PBEsol on r2SCAN+rVV10 geometries run on polar Pca2_1 Hf0.5Zr0.5O2(001) slab between the Ti faces of two TiN(111) electrodes shorted together, 8 cation planes thick, ordered alloy, rock-salt TiN strained to fit the film, single domain, polarization counted from cubic fluorite, with Ga in place of all the outermost cations and 1/2 O removed for each outermost cation at its top interface, at the bottom electrode (remark: the same calculation in r2SCAN+rVV10 missed its lab check; an interface reacted; includes any change in the interface's bonding) finished: ΔΦ_B for electrons (P away from electrode − P toward electrode) = 0.56 eV